Computed values

## RuAl (ruthenium monoaluminide) [Pm3̄m, no. 221], Ru monovacancy
r²SCAN + transition-state theory with r²SCAN vibrations results
remark: this method missed its lab check on diffusion in compounds; uses lower magnetic states in which it wasn't relaxed
log₁₀ of the defect's own diffusivity (cm²/s, not multiplied by defect concentration) at 300 °C: -20.5

## the Al vacancy on Al/Y-terminated D019 Al3Y(10-10), ideal cut, lowest-energy termination
PBEsol + transition-state theory with r²SCAN vibrations results
remark: the same calculation in r2SCAN missed its lab check on pure metals' adatoms
log10 of the defect diffusivity along [001] in cm²/s at 300 °C: -9.0
log10 of the mass-transfer surface diffusivity δs·Ds in cm^3/s along [001] at 100 °C, stoichiometric composition: -35.3
log10 of the mass-transfer surface diffusivity δs·Ds in cm^3/s along [001] at 300 °C, stoichiometric composition: -25.9
log10 of the mass-transfer surface diffusivity δs·Ds in cm^3/s along [001] at 400 °C, stoichiometric composition: -23.3

## Zr atom adsorbed on Si-terminated C49-ZrSi₂(021), ideal cut
RPBE + transition-state theory with r²SCAN vibrations results
remark: the same calculation in r2SCAN missed its lab check on pure metals' adatoms; a lower path may exist; a lower form of the defect may exist; uses lower magnetic states in which it wasn't relaxed; another, rearranged cut of this plane is lower; this ideal face wouldn't be stable in equilibrium
log10[Dd (cm²/s)] across [100] at T = 300 °C: -15.9
log₁₀ δD (surface mass transport, cm³/s, 100 °C, across [100], stoichiometric): -55.4
log₁₀ δD (surface mass transport, cm³/s, 300 °C, across [100], stoichiometric): -39.3
log₁₀ δD (surface mass transport, cm³/s, 400 °C, across [100], stoichiometric): -34.8

## RhSi (rhodium monosilicide) [Pnma, no. 62], Si interstitial
RPBE + transition-state theory with r²SCAN vibrations results
remark: the same calculation in r2SCAN missed its lab check on diffusion in compounds
log10 of the defect diffusion coefficient along the b axis in cm²/s at 300 °C: -6.1

## Al vacancy on the Al termination of C15-phase Al₂Lu(111), ideal cut, lowest-energy termination
RPBE + transition-state theory with r²SCAN vibrations results
remark: the same calculation in r2SCAN missed its lab check on pure metals' adatoms
decimal logarithm of the defect diffusivity in cm²/s at 300 °C: -7.6
lg(δD) for surface mass transport, δD in cm³/s, T = 100 °C, stoichiometric crystal: -30.2
lg(δD) for surface mass transport, δD in cm³/s, T = 300 °C, stoichiometric crystal: -22.7
lg(δD) for surface mass transport, δD in cm³/s, T = 400 °C, stoichiometric crystal: -20.7

## Al₃Zr (zirconium trialuminide) [Pm3̄m, no. 221], Al interstitial
RPBE + transition-state theory with r²SCAN vibrations results
remark: the same calculation in r2SCAN missed its lab check on diffusion in compounds; the barrier is too low for transition-state theory
log₁₀ of the defect's own diffusivity (cm²/s, not multiplied by defect concentration) at 300 °C: -3.0

## Ru₂Al₃ [I4/mmm, no. 139], Ru interstitial
RPBE + transition-state theory with r²SCAN vibrations results
remark: the same calculation in r2SCAN missed its lab check on diffusion in compounds; a lower path may exist; uses lower magnetic states in which it wasn't relaxed
log₁₀(Dd / cm² s⁻¹) of the defect itself at 300 °C, perpendicular to the c axis: -5.7

## the Ni vacancy on Al/Ni-terminated D513 Ni2Al3(01-11), ideal cut, lowest-energy termination
RPBE + transition-state theory with r²SCAN vibrations results
remark: the same calculation in r2SCAN missed its lab check on pure metals' adatoms; a lower path may exist; this ideal face wouldn't be stable in equilibrium
log10[Dd (cm²/s)] across [100] at T = 300 °C: -20.3
log₁₀ δD (surface mass transport, cm³/s, 100 °C, across [100], stoichiometric): -41.5
log₁₀ δD (surface mass transport, cm³/s, 300 °C, across [100], stoichiometric): -29.9
log₁₀ δD (surface mass transport, cm³/s, 400 °C, across [100], stoichiometric): -26.7

## Al2Ca [Fd-3m], Ca vacancy
PBEsol + transition-state theory with r²SCAN vibrations results
remark: the same calculation in r2SCAN missed its lab check on diffusion in compounds
log₁₀ of the defect's own diffusivity (cm²/s, not multiplied by defect concentration) at 300 °C: -7.8

## HfAl [Cmcm, no. 63], Al monovacancy
PBEsol + transition-state theory with r²SCAN vibrations results
remark: the same calculation in r2SCAN missed its lab check on diffusion in compounds
log10(D_defect,a / cm² s⁻¹) at 300 °C: -15.3

## Ti₅Si₃ (pentatitanium trisilicide) [P6₃/mcm, no. 193], Si monovacancy
RPBE + transition-state theory with r²SCAN vibrations results
remark: the same calculation in r2SCAN missed its lab check on diffusion in compounds
log10(D_defect,c / cm² s⁻¹) at 300 °C: -19.7

## Si adatom on the ThSi₂-type LaSi₂(101) surface with Si termination, ideal cut
r²SCAN + transition-state theory with r²SCAN vibrations results
remark: this method missed its lab check on pure metals' adatoms; its lowest form is Si vacancy plus 2 × Si adatom; a lower path may exist; another, rearranged cut of this plane is lower; this ideal face wouldn't be stable in equilibrium
log10[Dd (cm²/s)] across [010] at T = 300 °C: -15.5

## surface Ca vacancy on Ca-terminated CaSi(010) (CrB structure), ideal cut, lowest-energy termination
r²SCAN + transition-state theory with r²SCAN vibrations results
remark: this method missed its lab check on pure metals' adatoms; uses lower magnetic states in which it wasn't relaxed
log10[Dd (cm²/s)] across [001] at T = 300 °C: -16.0
log₁₀ δD (surface mass transport, cm³/s, 100 °C, across [001], stoichiometric): -42.9
log₁₀ δD (surface mass transport, cm³/s, 300 °C, across [001], stoichiometric): -31.1
log₁₀ δD (surface mass transport, cm³/s, 400 °C, across [001], stoichiometric): -27.9

## Al₈Mo₃ [C2/m, no. 12], Al monovacancy, cell with β = 101°
PBEsol + transition-state theory with r²SCAN vibrations results
remark: the same calculation in r2SCAN missed its lab check on diffusion in compounds
log10 of the defect diffusion coefficient along the b axis in cm²/s at 300 °C: -7.7

## Ru atom adsorbed on the mixed Ru–Si termination of CsCl-type RuSi(110), ideal cut
RPBE + transition-state theory with r²SCAN vibrations results
remark: the same calculation in r2SCAN missed its lab check on pure metals' adatoms; its lowest form is Ru on Si's site plus Si adatom; uses lower magnetic states in which it wasn't relaxed
log10 of the defect diffusivity along [001] in cm²/s at 300 °C: -10.8
log10 of the mass-transfer surface diffusivity δs·Ds in cm^3/s along [001] at 100 °C, stoichiometric composition: -58.5
log10 of the mass-transfer surface diffusivity δs·Ds in cm^3/s along [001] at 300 °C, stoichiometric composition: -41.3
log10 of the mass-transfer surface diffusivity δs·Ds in cm^3/s along [001] at 400 °C, stoichiometric composition: -36.6

## Al(331) surface vacancy (fcc), ideal cut
PBEsol + transition-state theory with r²SCAN vibrations results
remark: the same calculation in r2SCAN missed its lab check on pure metals' adatoms
log10[Dd (cm²/s)] across [1̄10] at T = 300 °C: -12.1
log10 of the thickness–diffusivity product δD_s for surface diffusion perpendicular to [1̄10] in cm³ s⁻¹ at 100 °C: -28.5
log10 of the thickness–diffusivity product δD_s for surface diffusion perpendicular to [1̄10] in cm³ s⁻¹ at 300 °C: -21.4
log10 of the thickness–diffusivity product δD_s for surface diffusion perpendicular to [1̄10] in cm³ s⁻¹ at 400 °C: -19.5

## NiSi (nickel monosilicide) [Pnma, no. 62], Si monovacancy
PBEsol + transition-state theory with r²SCAN vibrations results
remark: the same calculation in r2SCAN missed its lab check on diffusion in compounds
log10(D_defect,a / cm² s⁻¹) at 300 °C: -15.0

## Mo₅Si₃ (pentamolybdenum trisilicide) [I4/mcm, no. 140], Mo_Si-V_Si pair
PBEsol + transition-state theory with r²SCAN vibrations results
remark: the same calculation in r2SCAN missed its lab check on diffusion in compounds; a lower path may exist
log₁₀(Dd / cm² s⁻¹) of the defect itself at 300 °C, perpendicular to the c axis: -36.9

## AuAl [P21/m], Al on Au's site paired with one Au vacancy, cell with β = 92°
r²SCAN + transition-state theory with r²SCAN vibrations results
remark: this method missed its lab check on diffusion in compounds; a lower path may exist; the path runs obliquely to this direction
log₁₀(D_def/(cm² s⁻¹)) at 300 °C across (100): -13.5

## ScSi (scandium monosilicide) [Cmcm, no. 63], Sc–Si vacancy pair
PBEsol + transition-state theory with r²SCAN vibrations results
remark: the same calculation in r2SCAN missed its lab check on diffusion in compounds
log10(D_defect,c / cm² s⁻¹) at 300 °C: -12.8

## the Ta adatom on Si-terminated CuAl2-type Ta2Si(211), ideal cut
PBEsol + transition-state theory with r²SCAN vibrations results
remark: the same calculation in r2SCAN missed its lab check on pure metals' adatoms; its lowest form is Ta on Si's site plus Si adatom; another, rearranged cut of this plane is lower; this ideal face wouldn't be stable in equilibrium
log10[Dd (cm²/s)] across [1̄11] at T = 300 °C: -21.2
log₁₀ δD (surface mass transport, cm³/s, 100 °C, across [1̄11], stoichiometric): -55.1
log₁₀ δD (surface mass transport, cm³/s, 300 °C, across [1̄11], stoichiometric): -39.2
log₁₀ δD (surface mass transport, cm³/s, 400 °C, across [1̄11], stoichiometric): -34.8

## IrSi (iridium monosilicide) [Pnma, no. 62], Ir_Si-V_Si pair
PBEsol + transition-state theory with r²SCAN vibrations results
remark: the same calculation in r2SCAN missed its lab check on diffusion in compounds; the perfect crystal would probably distort at 0 K; the crystal distorts easily, so it may depend on the cell
log10 of the defect diffusion coefficient along the b axis in cm²/s at 300 °C: -10.6

## Hf₂Si (dihafnium silicide) [I4/mcm, no. 140], Si interstitial
RPBE + transition-state theory with r²SCAN vibrations results
remark: the same calculation in r2SCAN missed its lab check on diffusion in compounds; a lower path may exist
log₁₀(Dd / cm² s⁻¹) of the defect itself at 300 °C, perpendicular to the c axis: -15.4

## YSi (yttrium monosilicide) [Cmcm, no. 63], Si interstitial
RPBE + transition-state theory with r²SCAN vibrations results
remark: the same calculation in r2SCAN missed its lab check on diffusion in compounds; a lower path may exist
log10 of the defect diffusion coefficient along the b axis in cm²/s at 300 °C: -11.7